DFT results

Compound; Theory; Δ_rS(298 K, 1 bar) [J/(mol K)]; Change in zero-point energy on reaction [kJ mol⁻¹]
gas-phase ligand-exchange reaction WOF4 + SiH2Cl2 → WH(O)F3 + SiHCl2F; ωB97X-D3(BJ); 19.8; 0.5